First-principles data

## Li₂CdSiGe₂ in R3m, Zn_Li (site 2 of 2), 1-in-8 replacement
PBE results
a-axis length: 4.378 Å
lattice constant c: 21.21 Å
average distance from the impurity site to the 10 nearest atoms: 2.954 Å
relative change in volume per atom: 1.258 %

## Cu3Au-type PdCu₃, (111) facet, 8.4 Å thick
PBE results
remark: doubtful
average DOS within approximately ±0.2 eV of the Fermi level: 0.334 states/eV per atom